DFT results

Q: What does r²SCAN with HSE06 band edges give for Zr₂Pt₂GaBi (space group I4̄2d)?
A: The p type limit above valence band is 0.29 eV and the n type limit below conduction band is 0.16 eV.

Task: estimate the r²SCAN+rVV10 with HSE06 band edges result for TiSnO₃ (space group P2₁/m).
Answer: p type limit above valence band 0.52 eV and n type limit below conduction band 0.96 eV

Q: What does r²SCAN with HSE06 band edges give for 2H-CuAlO₂?
A: The p type limit above valence band is -1.48 eV and the n type limit below conduction band is 1.32 eV.

Task: estimate the r²SCAN with HSE06 band edges result for ZnO (space group P6₃mc).
Answer: p type limit above valence band 0.01 eV and n type limit below conduction band -2.00 eV

Task: estimate the r²SCAN with HSE06 band edges result for skutterudite Co₂Ge₃S₃.
Answer: p type limit above valence band -0.96 eV and n type limit below conduction band 0.15 eV

Task: estimate the r²SCAN with HSE06 band edges result for RhPSe (space group P2₁3).
Answer: p type limit above valence band 0.27 eV and n type limit below conduction band 0.04 eV

Q: What does r²SCAN with HSE06 band edges give for SrCa2O3 (space group P-3m1) (remark: only lower bounds)?
A: The p type limit above valence band is 0.06 eV and the n type limit below conduction band is 0.04 eV.

Q: What does r²SCAN with HSE06 band edges give for CaBi₄O₉ (space group P2/c)?
A: The p type limit above valence band is 1.05 eV.

Q: What does r²SCAN with HSE06 band edges give for Sr₂ScGaS₅ (space group Cmc2₁) (remark: only lower bounds)?
A: The p type limit above valence band is 0.02 eV and the n type limit below conduction band is 0.07 eV.

Task: estimate the r²SCAN with HSE06 band edges result for AgHg₂GaS₄ (space group I4̄2m).
Answer: p type limit above valence band 0.52 eV and n type limit below conduction band -0.18 eV

Task: estimate the r²SCAN+rVV10 with HSE06 band edges result for AgZn₂InTe₄ (space group I4̄2m).
Answer: p type limit above valence band 0.24 eV and n type limit below conduction band 0.55 eV

Task: estimate the r²SCAN with HSE06 band edges result for ZnBe2S3 (space group Fdd2).
Answer: p type limit above valence band -0.28 eV and n type limit below conduction band 0.67 eV